At the hybrid DFT (HSE06) level, the (110) surface plane of gallium tin antimonide (GaSn₂Sb) (I4̄2d, tetragonal) (t_film = 4.5 Å) shows an average DOS within approximately ±0.2 eV of the Fermi level of 0.320 states/eV per atom.
At the DFT (r2SCAN) level, the (100) surface of V3W2Mo3 (Immm) (4.6 Å film) shows an average DOS within approximately ±0.2 eV of the Fermi level of 1.163 states/eV per atom.
According to rev-vdW-DF2, a film with its surfaces parallel to the (010) planes of niobium carbide (Nb₂C) (approximately 8 Å thick) has an average DOS within approximately ±0.2 eV of the Fermi level of 0.708 states/eV per atom.
According to DFT (r2SCAN), Cu3Au-type Pt₃Sn(111) (t_film = 11.6 Å) has an average DOS within approximately ±0.2 eV of the Fermi level of 0.732 states/eV per atom.
According to DFT (r2SCAN), the (010) surface of Co2AgCu2Al5 (Cm) (6.0 Å film) has an average DOS within approximately ±0.2 eV of the Fermi level of 0.500 states/eV per atom.
At the DFT (r2SCAN) level, the (11-20) surface of Pt2Al3 (P-3m1) (8.4 Å film) shows an average DOS within approximately ±0.2 eV of the Fermi level of 0.259 states/eV per atom.
According to hybrid DFT (HSE06), the (100) surface plane of calcium cobalt manganese germanide (CaCoMnGe₂) (I4̄m2, tetragonal) (t_film = 5.9 Å) has an average DOS within approximately ±0.2 eV of the Fermi level of 0.240 states/eV per atom and a largest local magnetic moment (spin contribution) of 3.841 μB.
According to DFT-PBEsol, the (001) surface plane of yttrium nickel phosphide (YNi₄P₂) (P4₂/mnm, tetragonal) (t_film = 5.3 Å) has an average DOS within approximately ±0.2 eV of the Fermi level of 0.921 states/eV per atom.
According to DFT (r2SCAN), a film with its surfaces parallel to the (101̄0) planes of Mg-Pd-Ga compound MgPdGa (roughly 8 angstroms thick, using the ordered phase's crystallographic axes, outermost gallium atoms replaced by aluminum) has an average DOS within approximately ±0.2 eV of the Fermi level of 0.410 states/eV per atom.
According to DFT-PBEsol, a (110) film of Ir2CoZn (about 8 Å thick, with Fe for the outermost Co) has an average DOS within approximately ±0.2 eV of the Fermi level of 1.020 states/eV per atom, a spin polarization ratio near the Fermi energy of -20.20 % and a largest local magnetic moment (spin contribution) of 2.766 μB.
At the PBEsol+SOC level, the (010) surface plane of Mn-Fe-Ga compound MnFe₂Ga (Immm, orthorhombic) (t_film = 4.0 Å) shows an average DOS within approximately ±0.2 eV of the Fermi level of 0.981 states/eV per atom, a largest local magnetic moment (spin contribution) of 3.369 μB and a largest absolute orbital contribution to an atom's magnetic moment of 0.045 μB.
At the hybrid DFT (HSE06) level, the (110) surface plane of Sc-Ag-Cu-In compound ScAgCuIn (F4̄3m, cubic) (t_film = 11.5 Å) shows an average DOS within approximately ±0.2 eV of the Fermi level of 0.381 states/eV per atom.
According to hybrid DFT (HSE06), the (110) surface plane of strontium antimonide (SrSb₂) (P2₁/m, monoclinic) (t_film = 9.5 Å) has an average DOS within approximately ±0.2 eV of the Fermi level of 0.371 states/eV per atom.
At the DFT (r2SCAN) level, the (0001) surface plane of Sr-Hg compound SrHg₃ (P6₃/mmc, hexagonal) (t_film = 10.2 Å) (remark: doubtful) shows an average DOS within approximately ±0.2 eV of the Fermi level of 0.559 states/eV per atom.
According to DFT (r2SCAN), the (110) surface plane of Mo-Rh-Zn compound Mo₄Rh₅Zn (P4/mmm, tetragonal) (t_film = 7.7 Å) has an average DOS within approximately ±0.2 eV of the Fermi level of 0.983 states/eV per atom.
According to hybrid DFT (HSE06), a film with its surfaces parallel to the (001) planes of La-Y-Au compound La₃Y₂Au₃ (roughly 11 angstroms thick, using the ordered phase's crystallographic axes, outermost yttrium atoms replaced by gadolinium) has an average DOS within approximately ±0.2 eV of the Fermi level of 0.810 states/eV per atom, a spin polarization ratio near the Fermi energy of 38.67 % and a largest local magnetic moment (spin contribution) of 7.421 μB.
At the hybrid DFT (HSE06) level, the (11-20) surface of CoCu2Al (R3m) (3.9 Å film) shows an average DOS within approximately ±0.2 eV of the Fermi level of 0.234 states/eV per atom, a spin polarization ratio near the Fermi energy of 26.36 % and a largest local magnetic moment (spin contribution) of 1.965 μB.
According to MS1, barium palladium copper silicide (BaPdCuSi) (R3m, rhombohedral) has an average DOS within approximately ±0.2 eV of the Fermi level of 0.393 states/eV per atom and a Fermi-surface average of vF of 6.508 10⁵ m/s.
According to SOGGA, the (101̄0) surface plane of Zr-Pt-Au-Al compound Zr₃Pt₂AuAl₃ (P6̄2m, hexagonal) (t_film = 5.9 Å) has an average DOS within approximately ±0.2 eV of the Fermi level of 0.704 states/eV per atom.
According to r2SCAN+SOC, the (010) surface of Hf5Ga (Cmmm) (19.6 Å film) has an average DOS within approximately ±0.2 eV of the Fermi level of 1.244 states/eV per atom.
At the hybrid DFT (HSE06) level, the (100) surface of TiPtNiZn (I-4m2) (7.6 Å film) shows an average DOS within approximately ±0.2 eV of the Fermi level of 0.504 states/eV per atom.
At the hybrid DFT (HSE06) level, a film with its surfaces parallel to the (110) planes of Sc-Pd-Zn compound Sc₃Pd₂Zn (roughly 9 Å in thickness, outermost Pd sites occupied by Ni) shows an average DOS within approximately ±0.2 eV of the Fermi level of 0.553 states/eV per atom.
At the DFT (r2SCAN) level, a (110) film of Hf3Nb2C3N2 (about 9 Å thick (on the ordered crystal's own axes), with Si for the outermost C) shows an average DOS within approximately ±0.2 eV of the Fermi level of 0.410 states/eV per atom.
At the DFT-PBEsol level, the (100) surface of RuWO5 (Pmma) (9.6 Å film) shows an average DOS within approximately ±0.2 eV of the Fermi level of 0.405 states/eV per atom.
At the DFT (r2SCAN) level, the (101) surface of MnFe2Al3 (P4/mmm) (10.8 Å film) shows an average DOS within approximately ±0.2 eV of the Fermi level of 0.570 states/eV per atom, a spin polarization ratio near the Fermi energy of -1.89 % and a largest local magnetic moment (spin contribution) of 3.539 μB.
At the optPBE-vdW level, a film with its surfaces parallel to the (110) planes of Ca-Pd-Au compound Ca₅PdAu₄ (approximately 8 Å thick) shows an average DOS within approximately ±0.2 eV of the Fermi level of 0.609 states/eV per atom.
At the DFT-PBEsol level, the (101̄1) surface plane of Pt-Pd-Zn compound Pt₃Pd₂Zn₄ (P3̄m1, trigonal) (t_film = 10.1 Å) shows an average DOS within approximately ±0.2 eV of the Fermi level of 0.360 states/eV per atom.
At the DFT-PBEsol level, the Ti-Ta-Mo-Ir compound TiTaMoIr (F4̄3m, cubic) shows an average DOS within approximately ±0.2 eV of the Fermi level of 0.302 states/eV per atom, a Fermi-surface average of vF of 4.825 10⁵ m/s, a modulus of rigidity (Hill average) of 122.7 GPa, an aggregate Young's modulus Y (VRH) of 317.0 GPa, a second-order elastic constant C11 of 467.8 GPa and a second-order elastic constant C12 of 146.5 GPa.
According to DFT (r2SCAN), Ti3WRu2 (P4/mmm) has an average DOS within approximately ±0.2 eV of the Fermi level of 0.548 states/eV per atom.
According to HSE12s+SOC, fluorite-type PtSn₂(110) (Fm3̄m, cubic) (t_film = 4.6 Å) has an average DOS within approximately ±0.2 eV of the Fermi level of 0.526 states/eV per atom.
At the DFT-PBEsol level, a (10-10) film of CaHgSn (about 8 Å thick, with Cd for the outermost Hg) shows an average DOS within approximately ±0.2 eV of the Fermi level of 0.642 states/eV per atom.
At the vdW-DF3-opt2 level, the (001) surface plane of scandium selenide (Sc₃Se) (Cmcm, orthorhombic) (t_film = 16.9 Å) shows an average DOS within approximately ±0.2 eV of the Fermi level of 1.212 states/eV per atom.